First-principles data

formula, system, functional, remark, result
reaction O2* → 2 O* on Ru(0001) precovered with 1.3 dmbd per nm², "1.59 nm² cell, dmbd: 2,3-dimethylbutadiene", optB88-vdW//rev-vdW-DF2, the same calculation in rev-vdW-DF2 missed its lab check on clean surfaces' barriers, reverse reaction barrier with respect to separately adsorbed products 3.92 eV
"β-Si3N4(0001) (6.0 NH2/nm², 6.0 NH/nm²)", "C atom (in C5HF6O2, which has no bond to the surface; bonded to O and 2 C; one of 2 alike) of reacted hexafluoroacetylacetone (enol) (split into C5HF6O2 (with no bond to the surface) and H (on N)), coverage 0.67 per nm²", r2SCAN ΔSCF on r2SCAN+rVV10 geometries, not checked against measurements; other products may be lower, "initial-state part of the C 1s shift (relative to C bonded to O and 2 C in gaseous Hhfac, 1.23, 1.43 and 1.54 Å from its heavy neighbours) -2.39 eV"